First-principles data

Hg substituting for B in BaSb2B2O7 (R32) (1 in 6) was studied in hybrid DFT (HSE06), where its ΔE_sub equals 7.70 eV.

Within vdW-DF-cx, Ge_{Al} (site 4 of 4) in Al4As4In3Sb3 (#8) (substituted fraction x = 1/12) (remark: doubtful: it includes the strain energy of another functional's geometry) is found to have a ΔE_sub of 0.99 eV.

Ni_{Cu} in Cu2O4ScY (#164) (substituted fraction x = 1/8) was studied in DFT-PBEsol, where its ΔE_sub equals 0.88 eV.

B substituting for Ge in thortveitite-type Sc2Ge2O7 (C2/m) (1 in 6) was studied in DFT (r2SCAN), where its ΔE_sub equals 0.96 eV.

Within DFT-PBEsol, Pd_{Pt} in As2Ba6Pt (#2) (substituted fraction x = 1/4) is found to have a ΔE_sub of 0.64 eV.

Au_{Si} in Si3Y5 (#193) (substituted fraction x = 1/12) was studied in MS1 (remark: doubtful: it includes the strain energy of another functional's geometry), where its ΔE_sub equals 0.20 eV.

Se_{At} (2-fold site) in a sheet of At3La (substituted fraction x = 1/24) was studied in hybrid DFT (HSE06) (remark: doubtful: it includes the strain energy of another functional's geometry), where its ΔE_sub equals 1.90 eV.

Within hybrid DFT (HSE06), Ge_{Ni} in ilmenite NiO3Ti (substituted fraction x = 1/8) (remark: not the ground state; doubtful: it includes the strain energy of another functional's geometry) is found to have a ΔE_sub of 3.04 eV.

Within DFT (r2SCAN), Zn substituting for Ge in Mn2Ge (P63/mmc) (1 in 12) is found to have a ΔE_sub of 0.32 eV.

Ag_{Pd} in PdSe2 (#14) (substituted fraction x = 1/12) was studied in rVV10, where its ΔE_sub equals 0.71 eV.

Within r²SCAN+D4, As substituting for Se (next to 2 Cd and 2 Zn) in Cd2ZnSe3 (Imm2) (1 in 15) is found to have a ΔE_sub of 2.24 eV.

Within DFT (r2SCAN), Mn_{Cu} in stannite Cu2FeS4Sn (substituted fraction x = 1/8) (remark: not the ground state) is found to have a ΔE_sub of -0.41 eV.

Cr_{Fe} in Ba3Fe2O9Sn (#123) (substituted fraction x = 1/4) was studied in DFT-PBEsol (remark: doubtful), where its ΔE_sub equals -2.11 eV.

B_{Fe} in rhombohedral BiFeO3 (substituted fraction x = 1/8) was studied in DFT (r2SCAN), where its ΔE_sub equals -1.30 eV.

Within DFT-PBEsol, Br_{Te} (site 4 of 4) in AsSn4Te7 (#164) (substituted fraction x = 1/21) (remark: doubtful: it includes the strain energy of another functional's geometry) is found to have a ΔE_sub of -0.64 eV.

Within hybrid DFT (HSE06), S_{Cl} in Cl6NbRb (#166) (substituted fraction x = 1/24) (remark: doubtful: it includes the strain energy of another functional's geometry) is found to have a ΔE_sub of 2.64 eV.

Ti_{Nb} (site 2 of 4) in Nb4O12V (#1) (substituted fraction x = 1/8) was studied in MS-B86bl (remark: doubtful: it includes the strain energy of another functional's geometry), where its ΔE_sub equals -0.21 eV.

Within DFT (r2SCAN), Y_{Pt} in A15 Nb3Pt (substituted fraction x = 1/8) is found to have a ΔE_sub of 3.82 eV.

Ni_{Si} (site 2 of 3) in Si6Sr (#63) (substituted fraction x = 1/36) was studied in WC (remark: doubtful: it includes the strain energy of another functional's geometry), where its ΔE_sub equals -1.01 eV.

Al_{Si} (next to 6 Pt and 3 Zr) in Pt4Si4Zr3 (#12) (substituted fraction x = 1/12) was studied in PET-MAD-S 1.6 (machine-learned potential), where its ΔE_sub equals -0.55 eV.

S_{I} in I2OSr2 (#72) (substituted fraction x = 1/12) was studied in DFT (r2SCAN), where its ΔE_sub equals 2.05 eV.

Within DFT-PBEsol, P_{S} (site 2 of 2) in AsGaS2Y4 (#10) (substituted fraction x = 1/8) is found to have a ΔE_sub of 1.00 eV.

Li_{Cu} in AlCuTe2 (#122) (substituted fraction x = 1/8) was studied in PET-OMat-S (machine-learned potential), where its ΔE_sub equals -1.45 eV.

Within hybrid DFT (HSE06), Hg_{Zn} (site 4 of 4) in MgO3Zn2 (#6) (substituted fraction x = 1/16) (remark: doubtful: it includes the strain energy of another functional's geometry) is found to have a ΔE_sub of 3.10 eV.

Ag substituting for Hg in beta-HgS (F-43m) (1 in 27) was studied in DFT (r2SCAN), where its ΔE_sub equals 0.78 eV.

Ga substituting for Bi in Bi2O2Te (I4/mmm) (1 in 10) was studied in DFT-PBEsol, where its ΔE_sub equals 0.12 eV.

Within SevenNet-l3i5 (machine-learned potential), Br substituting for S (5-fold site) in BaLaAgS3 (Cmcm) (1 in 18) is found to have a ΔE_sub of -0.46 eV.

Bi substituting for Nb in A15 Nb3Sn (Pm-3n) (1 in 24) was studied in DFT (r2SCAN) (remark: doubtful: it includes the strain energy of another functional's geometry), where its ΔE_sub equals 1.21 eV.

Cl_{Se} (next to 3 Pd) in Pd2PtSe2Te4 (#8) (substituted fraction x = 1/6) was studied in MACE-MPA-0 (machine-learned potential), where its ΔE_sub equals -0.21 eV.

Within AM05, Y substituting for In in In2Ge2O7 (Fd-3m) (1 in 8) (remark: doubtful: it includes the strain energy of another functional's geometry) is found to have a ΔE_sub of -5.44 eV.

Within DFT (r2SCAN), Sn substituting for In (site 1 of 5) in In5Ga3P8 (P1) (1 in 10) (remark: doubtful) is found to have a ΔE_sub of 1.55 eV.

Within MS-B86bl, P_{C} (site 1 of 3) in C3NNb6 (#146) (substituted fraction x = 1/12) (remark: doubtful: it includes the strain energy of another functional's geometry) is found to have a ΔE_sub of 1.17 eV.